First-principles data

With HSE06, we obtain for M'-YTaO₄ (space group P2/c) a highest principal lattice thermal conductivity at 300 K from the Peierls–Boltzmann equation with the HSE06 hybrid functional of 7.03 W/(m K).

Calculations on tetragonal CaCeV₂O₈ (space group I4̄m2) with HSE06 yield a highest principal lattice thermal conductivity at 300 K from the Peierls–Boltzmann equation with the HSE06 hybrid functional of 6.35 W/(m K) and a relative increase in HSE06 κ_ph at T = 300 K with all elements monoisotopic of 0.16 %.